Calculated properties

the gas-phase dissociative ionization e⁻ + VCp(OH) → VCp + OH⁺ + 2 e⁻ was studied in ωB97M-V//ωB97X-D3(BJ) (remark: not checked against measurements), where its thermochemical threshold at 0 K equals 18.45 eV.

Within DFT-PBEsol, Ti diffusion along the Cu(111)/β-Si3N4(0001) coincidence interface (commensurate 9:1 interface supercell, rotated 0°, Si3N4 strained -0.3%/-0.3%) (remark: the same calculation in r2SCAN missed its lab check; an idealized interface) is found to have a segregation energy from the Cu lattice interior, most stable bulk site as reference (negative = stable segregation) of -0.73 eV.

Within hybrid DFT (HSE06), a complex of the Ge vacancy and Ta replacing Ge in rutile GeO2 (in the energetically most favorable arrangement on its migration route) (remark: not checked against measurements) is found to have a lowest principal value of the defect elastic dipole, q = -3, Fermi energy at the valence-band maximum (expansion positive) of 13.3 eV, an elastic dipole tensor, middle principal component, q = -3, E_F at VBM, positive if the defect expands the lattice of 23.8 eV and a largest principal elastic dipole component, q = -3, Fermi level referenced to and set at the VBM (positive sign for lattice dilation) of 26.4 eV.

The band of the C-H stretch of CH3 bonded to Mo and Si (the highest in wavenumber of 3 such; 2 modes per cell) at the reacting site after the step SiHMe3 → SiMe3* + H* on Mo(110) (clean) (1.1 nm² supercell) was studied in DFT-PBEsol (remark: the product may have lower forms), where its average length of the stretching bonds equals 1.103 Å.

An O atom (bonded to 2 In and 1 Ga; 3.32 Å from the defect) at an O vacancy (charge 0; the missing O was bonded to 3 In and 1 Zn; nearest metals In at 2.0 Å, In at 2.1 Å, Zn at 2.5 Å, In at 2.7 Å and Zn at 2.9 Å) in In-Ga-Zn oxide (amorphous, 3:1:1 metal atomic ratio) was studied in LAK on r2SCAN geometries (remark: such values missed their lab check; a learned potential made the glass; it may ionize in a larger cell), where its ¹⁷O NMR quadrupolar coupling parameter C_Q equals 5.06 MHz.

the gas-phase channel e⁻ + SnH3[N(SiMe3)2] → SnH3⁺ + N(SiMe3)2 + 2 e⁻ (hmds: bis(trimethylsilyl)amido) was studied in PBE0-D3(BJ)//ωB97X-D3(BJ) (remark: not checked against measurements), where its thermochemical threshold at 0 K equals 10.91 eV.

Within DFT (r2SCAN), Ti migration by the interstitial mechanism in TaB2 (space group P6/mmm) is found to have a Bader charge of Ti in the lowest-energy configuration of 0.93 e, a magnetic moment of Ti in the lowest-energy state of 0 μB, a defect-induced volume change upon relaxation, lowest-energy state of 25.3 Å^3 and a d_min(Ti-B) in the lowest-energy configuration of 1.99 Å.

An In atom (bonded to 5 O; to 6 O without the defect; 2.18 Å from the defect) at an O vacancy with one H 2.8 Å away (charge -1; as H on metal; the missing O was bonded to 2 In and 2 Ga; the metals nearest to the vacant site are In at 1.8 Å, Ga at 1.9 Å, In at 2.2 Å, Ga at 2.5 Å and Ga at 3.6 Å) in a-In-Ga-O (cation ratio In:Ga = 2:1) was studied in DFT (r2SCAN) (remark: such values missed their lab check, which had only other elements; a learned potential made the glass; metals trap two of the electrons, and in HSE06 such forms are almost never as stable as charge +1; includes a lasting rearrangement of the glass; the sign means little, as η is near 1), where its indium-115 quadrupolar coupling C_Q equals -181 MHz and its η (EFG) equals 0.91.